Simulation summary

BiGeTe3 in Cmc2_1 (temperature: 900, bands: hse06, doping: 20) was studied in Boltzmann transport with scattering in proportion to the density of states (r2SCAN's bands fitted to HSE06's, with spin-orbit coupling), where its S (n-type, 10²⁰ cm⁻³, 900 K, τ ∝ 1/DOS) equals 20 uV/K and its Seebeck coefficient α at 900 K for 10²⁰ cm⁻³ hole doping with relaxation time τ ∝ 1/DOS equals 53 uV/K.